Q: What does r2SCAN+rVV10 + transition-state theory with a kT/h prefactor give for silicon dangling bond with two Si neighbors and one O neighbor, near the interface of a HfO2/SiO2 bilayer on Si(001) (0.6 Å into the Si from interface 1, the upper (001) face of Si against SiO2, total charge 0, reaction: Si-H + HCl → Si-Cl + H2) (remark: one path at one site in one model; the products have a lower arrangement; not checked against measurements)?
A: The log10 of the zero-point-corrected reverse rate per second (at 125 °C) is -12.5 and the log10 of the zero-point-corrected reverse rate per second (at 400 °C) is -1.9.